Computed values

| formula | case | functional | energy of mixing from HfTaS2Se2 and HfTaS2Te2 as such sheets [meV/atom] |
|---|---|---|---|
| Hf2Ta2S4TeSe3 | free-standing 2D crystal | MACE-MPA-0 (machine-learned potential) | -3.822 |